DFT (r2SCAN) predicts that the O_i–Zr_Y pair in cubic yttrium sesquioxide (space group Ia-3) (+1 charge state, on the yttrium site with 6 oxygen neighbors between 2.25 and 2.33 Å) (remark: such values missed their lab check, which had only other elements) has an initial-state Y 3d core-level binding energy shift relative to the pristine crystal for an atom 2.9 Å from the defect center of 0.61 eV, an initial-state Y 3d core-level binding energy shift relative to the pristine crystal for an atom 3.3 Å from the defect center of 0.23 eV, an initial-state Y 3d core-level binding energy shift relative to the pristine crystal for an atom 3.7 Å from the defect center of 0.23 eV and an initial-state Y 3d core-level binding energy shift relative to the pristine crystal for an atom 4.5 Å from the defect center of 0.24 eV.